First-principles data

[rev-vdW-DF2] vertically stacked bilayer of SnSSe over GaSe (SnSSe ordered S-Sn-Se from below) in AbbA AcB stacking, stacking notation starts at the bottom, capitals mark anions, common in-plane lattice imposed on the layers (remark: not checked against measurements; sensitive to the choice of valence shells): relative energy ΔE referenced to AbbA BaC stacking = 76.63 meV per unit cell, distance from the top atomic plane of the lower layer to the bottom atomic plane of the upper layer = 3.758 Å